tetragonal SnPb2S3 (I4/mmm), uniaxially strained by +1.5% along [001], zero transverse strain / AM05+SOC / computed smallest valence-to-conduction band gap at the same k-point: 0.224 eV
WSn3S7Se, two-dimensional (2D) nanosheet / PBE (remark: doubtful) / vacuum work function: 5.72 eV
2H-copper aluminum dioxide, biaxial ε∥ = +1%, (0001) plane / CHGNet 0.3.0 (machine-learned potential) / energy difference ΔE with respect to the unstrained lattice: 1.612 meV per atom / mean biaxial stress (tension positive): 2.411 GPa
hexagonal Ni2In (P6_3/mmc) / PBEsol / formation energy: -0.05 eV atom⁻¹
NiAs-type TiAs (P63/mmc), +1.6% biaxial strain in the (0001) plane / optB86b-vdW / cell volume per atom: 17.8 Å³/atom
rhombohedral ordered InCl0.5Br0.5 (R-3m) / WC (remark: doubtful) / hole conductivity effective mass (directional harmonic mean): 0.242 m_0
rhombohedral Ru2Co2NiSi10 (R3m) / r²SCAN / a: 3.774 Å / lattice parameter c: 49.24 Å / density: 5.410 g/cm3 / average nearest-neighbor distance ⟨dNN⟩: 2.330 Å
CoCu3In4 (P3m1) / PBEsol / total magnetic moment per atom: 0.15 μB per atom
Hf2SnGeO8 (Cmmm), +0.75% biaxial strain in the (010) plane / r²SCAN / cell volume per atom: 11.7 Å³/atom
KBiTi2O6 (Fm-3m) / LDA (remark: doubtful) / hole conductivity effective mass (directional harmonic mean): 1.303 m_0
trigonal SnPtS4 (P3m1) / PET-OMat-S+D3(BJ) (machine-learned potential) / cell volume per atom: 20.3 Å³/atom
orthorhombic ordered TlCl0.5I0.5 (Amm2) / WC / hole conductivity effective mass (directional harmonic mean): 0.349 m_0